Computed values

Compound; System; Functional; Remark; Tantalum-181 axial hyperfine constant (A∥ − a)/2 [MHz]
baddeleyite-type HfO2; substitutional sulfur impurity at the oxygen site adjacent to a substitutional tantalum impurity at the hafnium site, charge 0, spin 1/2, on the O site with 3 Hf at a mean 2.08 Å, about C1 symmetry, nucleus: Ta with 6 O at 2.08 to 2.21 Å and 1 S at 2.32 Å, part of the defect and with the most spin; PBEsol on HSE06 geometries; "transition-metal guests' couplings missed their lab check; the orbital term is left out, and may be large; the isotropic part lacks core polarization"; -48.1